{"compound": "aqueous-phase Si–N bond breaking by HF in silicon nitride modeled by the Si(OH)3-NHSiF3 cluster", "system": "extra explicit waters: 3, etchant: 1 M, mechanism: associative", "method": "ωB97M-V/C-PCM//B3LYP-D4", "remark": "this method missed its lab check; in ωB97M-V/SMD it lies below a neighboring minimum, so is no barrier from that side", "Gibbs energy of the third transition state relative to the separated reactants (Si-N breaks, 25 °C) [kJ/mol]": 9.0}
{"compound": "reaction RuBr4(g) → RuBr3(g) + Br(g)", "method": "r²SCAN-D4//ωB97X-D3(BJ)", "remark": "not checked against measurements", "bond dissociation energy at 0 K [eV]": 2.23}
{"compound": "amorphous In-Ga-Zn oxide (In:Ga:Zn = 2:1:1)", "system": "In atom (bonded to 6 O; 3.15 Å from the defect) at interstitial H (charge +1; as a hydroxyl; nearest metals Ga at 2.4 Å, In at 2.5 Å, Zn at 2.6 Å, In at 2.6 Å and Zn at 3.0 Å)", "method": "r2SCAN meta-GGA", "remark": "such values missed their lab check, which had only other elements; a learned potential made the glass", "quadrupole coupling C_Q of ¹¹⁵In [MHz]": 165, "field-gradient asymmetry η": 0.61}
{"compound": "gas-phase dissociative electron attachment e⁻ + SeCl(NHMe) → SeCl⁻ + NHMe", "method": "B2GP-PLYP-D3(BJ)//ωB97X-D3(BJ)", "remark": "not checked against measurements", "thermochemical threshold energy at 0 K [eV]": 0.11}
{"compound": "Ti adatom on free-standing single-layer 1H-MoS2 containing three empty S columns about one ring", "method": "RPBE on r²SCAN+rVV10 geometries", "remark": "the same calculation in r2SCAN+rVV10 missed its lab check", "binding energy (at its deepest site, against the free atom, positive if bound) [eV]": 5.71, "energy relative to the free atom (at the transition state for passing through) [eV]": -3.68, "energy relative to an adatom on the pristine sheet (at its deepest site) [eV]": -3.63, "energy relative to an adatom on the pristine sheet (at the transition state for passing through) [eV]": -1.60}
{"compound": "solid Ge3NH9 (SMILES [GeH3][N]([GeH3])[GeH3])", "system": "molecular crystal, SG P-1, 2 f.u./primitive cell, hypothetical packing modeled on the Si analog", "method": "rev-vdW-DF2", "remark": "this method missed its lab check on differences between like compounds; this functional's sublimation energies depend on the pseudopotentials", "static sublimation energy (no vibrations) [kJ/mol]": 52.1, "sublimation enthalpy at 298 K [kJ/mol]": 46.8, "energy to separate the crystal into unrelaxed molecules [kJ/mol]": 54.0, "energy change of a free molecule on relaxing from its shape in the crystal [kJ/mol]": -1.9}
{"compound": "the aqueous oxidation of the Si-C bond of Si(OSiH3)3-CH3 (a cluster model of a low-k organosilicate) by H2SO5", "system": "3 further explicit waters, etchant at 1 mol/L, its parts already together, multistep oxidation", "method": "PBE0-D3(BJ)/SMD//B3LYP-D4", "remark": "this method missed its lab check", "Gibbs energy barrier at 25 °C (largest rise from the reactants or any minimum reached first) [kJ/mol]": 155.0, "log10 of the Eyring rate per bond in s⁻¹ (25 °C, 1 mol/L of preassociated etchant)": -14.4}
{"compound": "vacuum-separated Hf0.5Zr0.5O2 (-101) slab containing 8 cation layers and constructed from the monoclinic structure (space group P21/c)", "system": "layer-by-layer Hf/Zr alternation, 3 O per surface exchanged for F (2 F per O) in a 35 Å² cell", "method": "r²SCAN+rVV10", "remark": "not checked against measurements; the k-mesh can miss a band edge", "electron affinity (from the bulk band edge, mean of both faces) [eV]": 4.16}
{"compound": "the reaction Al(CH3)3Br* + MoO2Br* → Al(CH3)2Br* + MoO2(CH3)Br* on Mo(111)", "method": "harmonic transition-state theory on r²SCAN+rVV10//rev-vdW-DF2", "remark": "the same calculation in rev-vdW-DF2 missed its lab check on barriers; close to its periodic image, so may depend on the cell's size; only an estimate, as no saddle converged; further bonds break past the saddle", "log10 of the forward rate constant in s⁻¹ (200 °C, per site at unit coverages)": 12.1, "log10 of the forward rate constant in s⁻¹ (300 °C, per site at unit coverages)": 12.1, "log10 of the forward rate constant in s⁻¹ (400 °C, per site at unit coverages)": 12.1, "log10 of the backward rate constant in s⁻¹ (300 °C, per site at unit coverages)": -1.6}
{"compound": "2L MoS2 (R-type, AbA BcB → AbA CaC sliding)", "system": "biaxial strain of -2%, stacking sequence read from the bottom up, capital letters denote anions", "method": "rev-vdW-DF2", "remark": "the same calculation in r2SCAN+rVV10 missed its lab check; sensitive to the choice of valence shells", "width of a shear domain wall (Frenkel-Kontorova model) [nm]": 4.16}
{"compound": "tetragonal Sn4IrLi", "space_group": "I4/mcm", "system": "r2SCAN-optimized geometry", "method": "HSE06 + Boltzmann transport with a constant mean free path", "remark": "the same calculation in r2SCAN missed its lab check; the mean Hall coefficient's sign depends on the scattering that is assumed; so anisotropic that a polycrystal's value can lie far from the mean", "ordinary weak-field Hall coefficient at 295 K (negative if electron-like) (field along a) [×10⁻¹⁰ m³/C]": -8.68, "ordinary weak-field Hall coefficient at 295 K (negative if electron-like) (field along c) [×10⁻¹⁰ m³/C]": -21.9, "ordinary weak-field Hall coefficient at 295 K (negative if electron-like) (averaged over directions) [×10⁻¹⁰ m³/C]": -13.1}
{"compound": "V_OH defect (one H inside an O vacancy) in amorphous InGaZnO4", "system": "charge: +1, H–Ga bond: 1.66 Å, H–Zn bond: 1.86 Å, nearest O to H: 2.74 Å", "method": "r2SCAN meta-GGA", "remark": "a learned potential made the glass; this method's wavenumbers just missed their lab check", "highest harmonic wavenumber of H [cm-1]": 1489, "Bader charge of H [e]": -0.46}
{"compound": "amorphous SiO2 with 4.1 OH per nm²", "system": "band of the Si-O stretch of OH bonded to Si (mixed with the motion of the slab's own bonds; 2 modes per cell) at the reacting site after the step O-H* + O-SiMe2(NMe2)* → (O)2SiMe2* + HNMe2 (earlier: SiMe2(NMe2)2 binds at O-H and loses NMe2 as HNMe2), 1.5 nm² cell", "method": "r²SCAN+rVV10", "remark": "such values missed their lab check in r2SCAN+rVV10; one small patch, and a learned potential made the glass; the product may have lower forms", "harmonic wavenumber of the band's lowest mode [cm-1]": 964, "harmonic wavenumber of the band's highest mode [cm-1]": 984}
{"compound": "fourth transition state in the aqueous cleavage of the Ge-O bond of GeCl3-OGeH3 (a cluster model of GeO2) by OH⁻", "system": "3 further explicit waters, etchant at 1 mol/L, associative path; at this point: Ge-O breaks", "method": "ωB97M-V/SMD//B3LYP-D4", "Ge-O Wiberg bond order (bond to the leaving group)": 0.11, "intrinsic atomic orbital charge on the central Ge [e]": 1.31, "intrinsic atomic orbital charge on the leaving O [e]": -0.84}
{"compound": "an isolated pair of neutral S and Kr atoms", "system": "lowest electronic state found, relative to the separate atoms", "method": "scalar-relativistic LDA", "remark": "not checked against measurements", "interaction energy (0.2 Å apart) [eV]": 10692.0, "interaction energy (0.25 Å apart) [eV]": 6564.9, "interaction energy (0.3 Å apart) [eV]": 4265.0, "interaction energy (0.35 Å apart) [eV]": 2925.3, "interaction energy (0.4 Å apart) [eV]": 2102.7, "interaction energy (0.45 Å apart) [eV]": 1554.8}
{"compound": "orthorhombic Si2CN4", "space_group": "Aea2", "system": "substitutional Al impurity at the Si site, μ_Al = -3.26 eV and μ_Si = -2.98 eV, referenced to the elements", "method": "r²SCAN with HSE06 band edges", "remark": "the host itself is unstable; the chemical potentials are unsure; not checked against measurements", "formation energy with Fermi level at valence band top (charge -1) [eV]": 2.81, "formation energy with Fermi level in mid gap [eV]": -0.08}